First-principles data

HISS predicts that a Si dangling bond (backed by three Si, a centre of the Pb family) near the interface of SiO2 on Si(001) under 1.5% biaxial compression (0.9 Å from interface 1 on the Si side) (remark: one site in one model; one charge is only metastable; the same calculation in HSE06 failed its lab check) has a transition level above valence band of Si (+1/0) of -0.01 eV.

DFT (r2SCAN) gives an O vacancy near the interfaces of HfO2 over SiO2 on Si(110) (2.2 Å into the amorphous SiO2 from interface 2, the first interface of SiO2 with HfO2, at a site bonded to 1 Hf + 1 Si) (remark: one site in one model; one charge is only metastable; the same calculation in HSE06 missed its lab check) a transition level above valence band of Si (+2/+1) of -1.25 eV and a transition level above valence band of Si (+1/0) of -0.82 eV.

DFT (r2SCAN) predicts that missing N atom near the interface of a Si4O5N2 film on Si(001) (0.6 Å from interface 1 into the Si, bonded to 3 Si atoms) (remark: one site in one model; the carrier is trapped on other atoms nearby; the same calculation in HSE06 missed its lab check) has a transition level above valence band of Si (0/-1) of 0.22 eV.

HISS gives a twofold-coordinated N with a dangling bond (bonded to two Si) near the Si3N4/Si(001) interface (0.1 Å from interface 2 on the amorphous Si3N4 side) (remark: one site in one model; the glass itself may hold the carrier; the same calculation in HSE06 missed its lab check) a transition level above valence band of Si (0/-1) of 0.11 eV.

HISS predicts that an O vacancy with added H near the interface of HfO2 on Si(001) (0.3 Å into the amorphous HfO2 from interface 1, the upper (001) face of Si against HfO2) (remark: one site in one model; the passivant doesn't stay bonded at the defect; its depth differs with its charge; the same calculation in HSE06 missed its lab check) has a transition level above valence band of Si (+1/-1) of 1.40 eV.